DFT results

At the r2SCAN level, a Ga atom (with a share of the trapped electrons; neighbours O at 1.89, 1.89 and 1.93 Å; nearest metal Ga at 2.54 Å; 4.1 Å from the defect) at interstitial H (charge -1; as a hydroxyl; nearest metals Ga at 2.4 Å, Ga at 2.5 Å, Ga at 2.7 Å, Ga at 2.7 Å and Ga at 2.8 Å) in amorphous Ga$_{2}$O$_{3}$ (remark: a learned potential made the glass; metals trap two of the electrons) shows a gain ΔN$_{s}$ in sphere-integrated s-state occupation, referenced to the same atom in the defect-free system of 0.11. At the DD-PBE0 on HSE06 geometries level, the Al$_{Si}$–Si$_{Hf}$ center in zircon-type hafnium silicate (charge 0, spin 1/2, about C1 symmetry, nucleus: O with 2 Si at 1.64 to 1.93 Å and 1 Hf at 2.19 Å, 2.48 Å from the atom with the most spin) (remark: a lower, rearranged state exists) shows an isotropic ¹⁷O hyperfine constant A$_{iso}$ of -10.0 MHz, a uniaxial hyperfine constant b of the oxygen-17 nucleus (A∥ = a + 2b) of -2.58 MHz, a ¹⁷O quadrupolar coupling constant C$_{Q}$ of 4.41 MHz and a spin-up minus spin-down electron count in the atom's Voronoi cell of 0.014 electrons. At the RPBE//rev-vdW-DF2 level, Cl–H bond scission in adsorbed HCl on Mo(321) with a Cl precoverage of 7.2 × 10^14 cm⁻² (supercell area of 1.11 nm²) (remark: the saddle has no imaginary mode on a rigid slab; the saddle is mainly another motion than the bond's breaking; the reactant is unbound in this method, so this means little) shows a forward activation barrier from the adsorbed reactant of 0.14 eV. At the r2SCAN level, Ir on Ti's site in rutile TiO2 [P42/mnm] (net spin 2 μB at charge +3 and 3 μB at charge +2) (remark: the spin is unsure; the carrier changes its orbital on the way; depends on the cell's size; the host also self-traps holes; from an extrapolated curve; such barriers missed their lab check, and real ones can be far lower) shows a classical thermal barrier for hole capture from the 1D configuration-coordinate model, starting charge state +2 of 0.08 eV and a Marcus hole-capture barrier, q = +2 of 0.08 eV.